{"compound": "decomposition of adsorbed CCHC(CC)CHCHCC to adsorbed CCHCCHCHCC and adsorbed C2 on Ru(0001) with 7.9 preadsorbed O atoms per nm²", "system": "slab area 1.02 × 10⁻¹⁴ cm² per cell", "method": "rev-vdW-DF2", "remark": "this method missed its lab check on clean surfaces' barriers; the layer rearranges into a higher form than its reference, and a lower one may exist", "ETS − EIS, with the adsorbed reactant as initial state [eV]": 1.55, "reverse activation energy relative to the separately adsorbed products [eV]": 0.80, "ΔΔE_TS (covered − clean, each vs. gas phase) [eV]": 3.32}
{"compound": "the reaction HCl* → Cl* + H* on Mo(110) precovered with 8.0 N per nm²", "system": "1.12 nm² cell", "method": "rev-vdW-DF2", "remark": "this method missed its lab check on clean surfaces' barriers; an adsorbed state may be short-lived", "ETS − EIS, with the adsorbed reactant as initial state [eV]": 0.57}